Calculated properties

compound & case & functional & remark & adsorption energy penalty vs. the clean surface (positive = weaker binding) [eV] \\
\hline
HI on (111)-oriented iridium with a preadsorbed MeCp density of 1.9 × 10¹⁴ cm⁻² & surface cell area 1.61 nm² & optB88-vdW//rev-vdW-DF2 & the same calculation in rev-vdW-DF2 missed its lab check on clean surfaces; an adsorbed state may be short-lived; the clean surface was searched harder than the layer; the clean surface's cell may differ in width & 0.18 \\
NH$_2$NH on C$_6$H$_6$/Mo(110) at a precoverage of 1.1 C$_6$H$_6$/nm² & surface cell area 1.75 nm² & optB88-vdW//rev-vdW-DF2 & the same calculation in rev-vdW-DF2 missed its lab check on clean surfaces; the clean surface's cell may differ in width & 0.10 \\
Si$_2$H$_6$ at the Si-terminated (111) surface of CoSi$_2$ precovered by 1.3 iPr-amd per nm² & 1.49 nm² cell, iPr-amd: N,N'-diisopropylacetamidinate & optB88-vdW//rev-vdW-DF2 & the same calculation in rev-vdW-DF2 missed its lab check on clean surfaces; the clean surface's cell may differ in width & -0.02 \\
SiHCl$_3$_ad on the CoSi(100) facet terminated by both Co and Si and already bearing PF$_3$ at a surface density of 4.3 nm⁻² & surface cell area 1.17 nm² & RPBE//rev-vdW-DF2 & the same calculation in rev-vdW-DF2 missed its lab check on clean surfaces; an adsorbed state may be short-lived; a pose with a barely broken bond is lower; it may split as it lands; it binds differently on the clean surface & 0.37 \\